According to MACE-MPA-0 (machine-learned potential), Fe2GaP in P21 has a Voigt–Reuss–Hill shear modulus of 74.44 GPa, a Young's modulus (Voigt–Reuss–Hill average) of 190.5 GPa, a Hill-averaged Poisson ratio of 0.279, a longitudinal acoustic velocity (polycrystalline average) of 5.645 km s⁻¹, a transverse sound velocity vt of the polycrystalline aggregate of 3.124 km s⁻¹ and a Debye temperature from elastic wave velocities of 458.3 K.
According to PET-OMAD-S (machine-learned potential), AgGaSSe in C2, No. 5 (C2 order) has a Voigt–Reuss–Hill shear modulus of 18.05 GPa, a Young's modulus (Voigt–Reuss–Hill average) of 49.29 GPa, a frequency of the highest optical mode at Γ in the computed cell of 335.8 cm^-1, an energy relative to the I212121 ordering of 2.895 meV/atom, a Hill-averaged Poisson ratio of 0.365 and a longitudinal acoustic velocity (polycrystalline average) of 4.006 km s⁻¹.
According to PET-OMat-S (machine-learned potential), NbW4Ge3Si7 in Cm, No. 8 has a Voigt–Reuss–Hill shear modulus of 141.7 GPa and a Young's modulus (Voigt–Reuss–Hill average) of 341.0 GPa.
According to PET-OMAD-S (machine-learned potential), Ir3AgCu4Al8 in Cm has a Voigt–Reuss–Hill shear modulus of 37.63 GPa and a Young's modulus (Voigt–Reuss–Hill average) of 103.4 GPa.
At the PET-OMAD-S (machine-learned potential) level, In2Ga2PSb3 in P3m1, No. 156 shows a Voigt–Reuss–Hill shear modulus of 24.29 GPa, a Young's modulus (Voigt–Reuss–Hill average) of 62.55 GPa, an elastic stiffness c11 of 81.21 GPa, an elastic stiffness c12 of 37.03 GPa, an elastic stiffness c13 of 25.45 GPa and an elastic stiffness c33 of 104.2 GPa.
According to PET-OMat-S (machine-learned potential), C15 ScAl2 in Fd-3m, No. 227 has a Voigt–Reuss–Hill shear modulus of 71.90 GPa, a Young's modulus (Voigt–Reuss–Hill average) of 169.4 GPa, an elastic stiffness c11 of 186.9 GPa, an elastic stiffness c12 of 37.97 GPa, an elastic stiffness c44 of 70.22 GPa and a Hill-averaged Poisson ratio of 0.178.
At the EAM (force field) level, NiCoAl in F-43m shows a Voigt–Reuss–Hill shear modulus of 11.40 GPa, a Young's modulus (Voigt–Reuss–Hill average) of 33.13 GPa, a Hill-averaged Poisson ratio of 0.453, a longitudinal acoustic velocity (polycrystalline average) of 5.044 km s⁻¹, a transverse sound velocity vt of the polycrystalline aggregate of 1.474 km s⁻¹ and a Debye temperature from elastic wave velocities of 201.7 K.
According to r2SCAN, Cu2AlGaO4 in P-3m1, No. 164 has a Voigt–Reuss–Hill shear modulus of 76.29 GPa, a Young's modulus (Voigt–Reuss–Hill average) of 200.7 GPa, an elastic stiffness c11 of 286.0 GPa, an elastic stiffness c12 of 88.27 GPa and an elastic stiffness c13 of 100.4 GPa.
According to SevenNet-l3i5 (machine-learned potential), YGa2AlN4 in P-42m has a Voigt–Reuss–Hill shear modulus of 51.85 GPa, a Young's modulus (Voigt–Reuss–Hill average) of 139.9 GPa, an elastic stiffness c11 of 203.2 GPa, an elastic stiffness c12 of 132.9 GPa, an elastic stiffness c13 of 130.0 GPa and an elastic stiffness c33 of 194.5 GPa.
At the PBE+D3(BJ) level, In3GaSe4 in P3m1, No. 156 shows a Voigt–Reuss–Hill shear modulus of 15.91 GPa, a Young's modulus (Voigt–Reuss–Hill average) of 40.05 GPa, an elastic stiffness c11 of 68.08 GPa, an elastic stiffness c12 of 21.89 GPa and an elastic stiffness c13 of 12.47 GPa.
At the RPBE level, In2Te5 in I4/m shows a Voigt–Reuss–Hill shear modulus of 3.73 GPa, a Young's modulus (Voigt–Reuss–Hill average) of 9.50 GPa, an elastic stiffness c11 of 19.47 GPa, an elastic stiffness c12 of -6.25 GPa and an elastic stiffness c13 of 2.83 GPa.
According to PBEsol, InGaSb2 in P3m1 (remark: doubtful) has a Voigt–Reuss–Hill shear modulus of 24.05 GPa, a Young's modulus (Voigt–Reuss–Hill average) of 61.40 GPa, an elastic stiffness c11 of 79.62 GPa, an elastic stiffness c12 of 30.87 GPa, an elastic stiffness c13 of 23.59 GPa and an elastic stiffness c33 of 97.58 GPa.